bare (100) surface of TiN, band of the symmetric C-H stretch of CH3 bonded to Si (3 modes per cell) at the reacting site after the step SiMe3Cl → SiMe3* + Cl*, 1.2 nm² supercell
functional: r2SCAN+rVV10
remark: not checked against measurements; the product may have lower forms
infrared band strength per cell for out-of-plane polarisation: 0.1 km/mol